Computed values

According to r2SCAN meta-GGA, a single interstitial Ba atom in a-La2O3 (charge state +2, ground-state site in each structural model, averaged over models) (remark: a learned potential made the glass) has a Bader charge of Ba of 1.53 e and a net spin moment of 0.0 μB.